Simulation summary

Formula  Symmetry  Case  Method  Remark  Result
trigonal Ni3Pt2Co  P3m1  -  PBEsol  -  elastic stiffness c13 143.0 GPa; elastic stiffness c33 414.6 GPa; elastic stiffness c44 91.68 GPa; maximum atom-resolved spin moment 1.853 μ_B; Poisson's ratio (Hill) 0.303; polycrystalline P-wave velocity 5.273 km s⁻¹
monoclinic WNb2HfC4  Cm  -  PET-OMat-S (machine-learned potential)  -  polycrystalline shear modulus in the Voigt-Reuss-Hill approximation 161.6 GPa; E_Hill 407.2 GPa; Poisson's ratio (Hill) 0.260; polycrystalline P-wave velocity 6.775 km s⁻¹; polycrystalline shear wave velocity 3.860 km s⁻¹; Debye temperature derived from elastic moduli 567.4 K
orthorhombic In2Se  Cmcm  (001) face, 12.0 Å thick layer  r2SCAN  doubtful  work function 4.12 eV
orthorhombic Ni3Fe2Mn5  Cmmm  (110) face, 6.9 Å thick layer  HSE06  -  density of states N(E) averaged over approximately EF ± 0.2 eV 0.229 states/eV per atom; electron spin polarization in an energy window around EF 14.02 %; maximum atom-resolved spin moment 4.216 μ_B
trigonal Pd8Ca3Ba  P3m1  -  HSEsol  -  density of states N(E) averaged over approximately EF ± 0.4 eV 0.231 states/eV per atom
orthorhombic BiInTi6  Amm2  neutral titanium vacancy defect (v_Ti) (site 4 of 4), 32-atom host supercell, chemical potentials taken from the elemental phases  PBEsol  -  defect formation enthalpy ΔHf 1.40 eV
tetragonal SnCuPdPt  I-4m2  substitutional gallium impurity at the platinum site (Ga_Pt), sublattice concentration 1/8  PBEsol  -  substitution energy 1.16 eV
CaPo  Fm-3m  -  GAM  -  polycrystalline P-wave velocity 3.034 km s⁻¹; polycrystalline shear wave velocity 1.761 km s⁻¹; Debye temperature derived from elastic moduli 173.7 K
tetragonal Ru2ZrSi2  I4/mmm  (100) face, 4.1 Å thick layer  HSE06  -  work function 4.82 eV
cubic GaRbCs2F6  Fm-3m  (110) face, 9.7 Å thick layer  HISS  -  E_vac − E_VBM 9.35 eV
tetragonal Al5CoFe4  P4/mmm  neutral oxygen interstitial defect (O_i), supercell size: 40 atoms  r2SCAN  doubtful  density of states N(E) averaged over approximately EF ± 0.4 eV 0.503 states/eV per atom; electron spin polarization in an energy window around EF -50.81 %; net spin magnetisation per cell 16.09 μ_B; maximum atom-resolved spin moment 2.210 μ_B
cubic VCo  Pm-3m  (110) face, 6.1 Å thick layer  r2SCAN  doubtful  surface energy 2.82 J/m^2